| compound | space group | case | method | remark | result |
|---|---|---|---|---|---|
| nitrided SiO2 on the (0001) and (000-1) faces of 4H-SiC | - | C atom (bonded to 4 Si at 1.78 to 1.88 Å; 3.5 Å from the defect's centre; 1.6 Å into the 4H-SiC from the interface at the Si face (0001) of 4H-SiC) at interstitial H (charge +1; 1.6 Å into the amorphous SiO2 from the interface at the Si face (0001) of 4H-SiC) in a stack | r2SCAN ΔSCF on HSE06 geometries | atoms' shifts narrowly missed their lab check; one small model of the interface | C 1s CLS vs. the mean BE inside defect-free 4H-SiC 0.19 eV |
| diamond (carbon) | - | Ge hopping between interstitial positions, path: the lowest for long-range travel, charge +2 | DFT-r2SCAN | a rival form or path lies close; this method missed its lab check | diffusion barrier at -1.5% volume change under isotropic (hydrostatic) strain 5.183 eV; diffusion barrier at +1.5% volume change under isotropic (hydrostatic) strain 5.234 eV; migration energy at +2% biaxial strain in the (001) plane for the most favorable orientation 5.549 eV; activation energy for migration in the most favorable orientation, uniaxially stressed along [110] to -1% strain 5.017 eV; activation energy for migration in the most favorable orientation, uniaxially stressed along [110] to +1% strain 4.999 eV |
| HfO2 with the monoclinic P21/c structure and 6.25% cationic substitution by Si | - | polar-phase (001) in-plane lattice, ε∥ = -1%, this phase in its lowest-energy epitaxial orientation, single quasirandom Hf30Si2O64 supercell | r2SCAN+rVV10 | not checked against measurements; the monoclinic phase is strongly distorted | tr(ε^S)/3 (static, relative) 18.4; out-of-plane static dielectric constant (constant strain, long axis parallel to the film normal, twofold axis perpendicular to it) 16.3; average high-frequency dielectric constant ε∞ 4.49; lowest principal static κ at fixed strain 15.6; intermediate principal component of the static permittivity tensor (clamped) 17.4; largest principal static dielectric constant at fixed strain 22.1 |
| the gas-phase ion-pair formation e⁻ + InMe(Me-amd) → InMe⁺ + Me-amd⁻ + e⁻ | - | Me-amd: N,N'-dimethylacetamidinato | r2SCAN-D4//ωB97X-D3(BJ) | not checked against measurements | thermodynamic threshold energy at 0 K 7.66 eV |
| dissociation of SiH2Cl* into SiH2* and Cl* on the Si-terminated TiSi(210) surface (lattice parameters b < c < a) | - | - | harmonic transition-state theory on r2SCAN+rVV10//rev-vdW-DF2 | the same calculation in rev-vdW-DF2 missed its lab check on barriers | log₁₀ of the forward rate constant kf (s⁻¹) at 200 °C 12.0; log₁₀ of the forward rate constant kf (s⁻¹) at 300 °C 12.1; log₁₀ of the forward rate constant kf (s⁻¹) at 400 °C 12.2; log10 of the reverse rate constant in s⁻¹ at 300 °C, per site at unit coverages 10.4 |
| unsupported 8-cation-layer ZrO2 (100) slab cleaved from the tetragonal P42/nmc phase | - | indexed using lattice constants 3.6 × 3.6 × 5.2 Å, uncoated, variable-cell relaxation in plane, as-cut area basis | r2SCAN+rVV10 | not checked against measurements; the film left that phase as it relaxed, and what it became depends on the search | slab energy in excess of the bulk crystal divided by the total area of both surfaces 1.193 J/m²; energy above the bulk monoclinic (P21/c) polymorph 409.2 meV per cation; absolute electrostatic potential energy difference between the vacuum regions on either side of the slab 0.00 eV |
| the gas-phase insertion NbBr5 + SiH2 → Nb(SiH2Br)Br4 | - | - | ωB97X-D3(BJ) | the bond is only partly broken in the product | ΔrS(298 K, 1 bar) -158.9 J/(mol K); ΔZPE_rxn 17.6 kJ/mol |
| H at an interstitial site in amorphous InGaZnO4 formed by cooling at 270 K/ps | - | H bound to Zn/In at 1.71/1.94 Å, q = -1, no O closer to H than the one at 2.67 Å | DFT-r2SCAN | a learned potential made the glass; this method's wavenumbers just missed their lab check | maximum harmonic vibrational wavenumber of H 1374 1/cm; net Bader charge of H -0.46 e |
| gas-phase dissociative electron attachment e⁻ + GeH(vinyl) → Ge(vinyl) + H⁻ | - | - | CCSD(T)//ωB97X-D3(BJ) | not checked against measurements | thermodynamic threshold energy at 0 K 2.24 eV |
| Ti-doped t-ZrO2 (P42/nmc, 6.25% Ti on cation sites) | - | polar-phase (111) in-plane lattice, ε∥ = +2%, this phase in its lowest-energy epitaxial orientation, single quasirandom Zr30Ti2O64 supercell | r2SCAN+rVV10 | this method missed its lab check; the tetragonal cell is distorted, and is tetragonal only on average | tr(ε^S)/3 (static, relative) 51.1; static εzz at fixed strain, z along the film normal and the fourfold axis at about 55° to z 32.8; lowest principal static κ at fixed strain 18.6; intermediate principal component of the static permittivity tensor (clamped) 41.1; largest principal static dielectric constant at fixed strain 93.5 |
| the reaction CHOH* → HCO* + H* on Ir(211) | - | - | harmonic transition-state theory on rev-vdW-DF2 | this method missed its lab check on barriers | log₁₀ of the forward rate constant kf (s⁻¹) at 200 °C 7.7; log₁₀ of the forward rate constant kf (s⁻¹) at 300 °C 8.7; log₁₀ of the forward rate constant kf (s⁻¹) at 400 °C 9.4; log10 of the reverse rate constant in s⁻¹ at 300 °C, per site at unit coverages 2.7 |
| gas-phase ion-pair dissociation e⁻ + GeH2(NH2) → GeH(NH2)⁺ + H⁻ + e⁻ | - | - | ωB97M-V//ωB97X-D3(BJ) | not checked against measurements | thermodynamic threshold energy at 0 K 9.58 eV |
| aqueous [Cu(NH2OH)(OH)] | - | linear, singlet, ligand bound by 1 amine N, protonated at O on N; ligand, in any protonation state: hydroxylamine | B3LYP-D4/C-PCM with no outer waters | - | Cu-N(amino) bond length 1.928 angstrom; r(Cu-OH) 1.838 angstrom |
| interstitial B at the Σ3 (111)[1-10] symmetric tilt grain boundary in fluorite NiSi2 | - | Γ = 1/0.88 atoms/nm² | RPBE | not checked against measurements | segregation energy of the most favorable segregation site, with respect to an interstitial site in bulk NiSi2 (negative for binding) -2.91 eV |
| cubic yttrium(III) oxide | Ia-3, #206 | N_O-V_Y, lowest-energy configuration for each charge state | DFT-r2SCAN | its two charges lie on unlike sites or axes; not checked against measurements | (+/0) charge transition level above the VBM 1.59 eV; dε(+1/0)/dP, referenced to the VBM 27 meV/GPa; linear pressure coefficient of E_CBM − ε(+1/0) 0 meV/GPa |
| Al3V (vanadium trialuminide) | I4/mmm, #139 | exchange of a host V atom with a neighboring V vacancy, D0_22, d = 3.75 Å, Δ(x, y, z) = (-1, 0, 0) in fractional coordinates | RPBE | not checked against measurements; not relaxed in its magnetic state | migration energy Em 6.13 eV |
| threefold-coordinated N with a dangling bond (bonded to two Si and one Al) near Si3N4/Al0.25Ga0.75N interfaces on polar Al0.25Ga0.75N faces | - | 1.2 Å into the amorphous Si3N4 from interface 1, the metal face, (0001), of Al0.25Ga0.75N against Si3N4, total charge 0, reaction: N-H + H′2 → N-H′ + HH′ | DFT-HSE06 | one path at one site in one model; an end point may not be fully relaxed; not checked against measurements | energy of the initial state with respect to a lone neutral passivated site and a free H2 molecule 1.26 eV |
| Zr-doped wurtzite Al0.75Sc0.25N with Zr on 6.25% of cation sites and charge-compensating vacancies on 2.08% of cation sites | - | (0001) monodomain film, in-plane biaxial strain +2%, a single quasi-random Al32Sc12Zr3N48 configuration | DFT-PBEsol | not checked against measurements | piezoelectric stress constant e31 -0.70 C m⁻²; piezoelectric stress constant e15 -0.10 C m⁻²; piezoelectric modulus e31,f of a laterally clamped film -4.73 C m⁻² |
| the reaction Ru(acac)3* → Ru(acac)2* + acac* on Ru(0001) precovered with 7.5 H per nm² | - | 1.59 nm² cell, acac: acetylacetonate | rev-vdW-DF2 | this method missed its lab check on clean surfaces' barriers; DFT didn't follow the whole path; the clean surface's value is doubtful | change in transition-state energy from the clean surface, with both energies relative to the gas 0.37 eV |
| amorphous gallium zinc oxide with an atomic Ga:Zn ratio of 5:1 | - | O atom (bonded to 2 Ga and 1 Zn; 3.69 Å from the defect) at an O vacancy holding one H (charge -1; as H on metal; the missing O was bonded to 3 Ga; nearest metals Ga at 1.5 Å, Ga at 1.7 Å, Ga at 1.9 Å, Ga at 3.3 Å and Ga at 3.5 Å) | DFT-r2SCAN | such values missed their lab check; a learned potential made the glass; metals trap two of the electrons, and in HSE06 such forms are almost never as stable as charge +1 | ¹⁷O quadrupole coupling constant (C_Q) 5.97 MHz; quadrupolar asymmetry parameter ηQ 0.25 |
| strontium- and titanium-codoped wurtzite GaN, with 12.5% and 12.5% of cation sites occupied, respectively | - | unstressed, disorder represented by a single Ga36Sr6Ti6N48 quasirandom cell | r2SCAN+rVV10 | - | V/N_cation 24.79 Å³; c/a ratio 1.601; average internal structural parameter u 0.3812 |
| Fe–Ag pair (neutral atoms, isolated) | - | unrestricted formalism, lowest electronic state obtained | scalar-relativistic ωB97M-V | unlike r2SCAN's | difference between the numbers of majority- and minority-spin electrons at 1.8 Å 3 |
| I/PtSi(011), Si-terminated, axes b < a < c | - | surface cell area 1.58 nm² | RPBE//rev-vdW-DF2 | not checked against measurements; at best metastable in rev-vdW-DF2; lies above a mixture of thinner and denser layers in rev-vdW-DF2 | adsorbate formation energy averaged over the layer, 8.2 nm⁻², with the chemical potential set by I2(g) -0.42 eV |
| Rh2Si | Pnma | (111) surface, outer planes as cut: Si/Si/Rh/Rh at depths of 0.0/0.2/0.3/0.5 Å, axes: 5.5 × 3.9 × 7.4 Å | r2SCAN+rVV10//rev-vdW-DF2 | not checked against measurements | E_vac − EF 4.7 eV |